amorphous InGaZnO4 (cooled at 3 K/ps), Zn atom (bonded to 4 O; 3.02 Å from the defect) at interstitial H (charge +1; as a hydroxyl; nearest metals Zn at 2.5 Å, Zn at 2.6 Å, In at 2.7 Å, Zn at 2.9 Å and Zn at 3.0 Å) by HSE06 on r2SCAN geometries (remark: such values missed their lab check; a learned potential made the glass) -> quadrupole coupling C_Q of ⁶⁷Zn 26.1 MHz
In-Zn-O in the amorphous phase (In:Zn at. ratio 1:3), Zn atom (bonded to 4 O at 1.94 to 2.03 Å) (the higher in coupling of 2 such), defect-free, quenched sample 1 by DFT-r2SCAN (remark: such values missed their lab check; a learned potential made the glass) -> quadrupole coupling C_Q of ⁶⁷Zn 20.2 MHz, field-gradient asymmetry η 0.69